DFT results

According to HSE06 ΔSCF on r2SCAN+rVV10 geometries, a C atom (in C3H7AlO; bonded to 3 H and C; one of 2 alike) of the adsorbed product of the step O-H* + O-AlMe(OiPr)* → (O)2Al(OiPr)* + CH4 (earlier: AlMe2(OiPr) monomer binds at O-H and loses Me as CH4) on non-crystalline SiO<sub>2</sub> carrying 4.1 OH per nm² of surface (surface coverage 0.69 nm⁻²) (remark: not checked against measurements; one small patch, and a learned potential made the glass; the surface is metastable, as it has a lower form; the product may have lower forms) has a core-level C 1s binding-energy shift (relative to C bonded to 3 H and C in gaseous AlMe2(OiPr)) of 0.43 eV.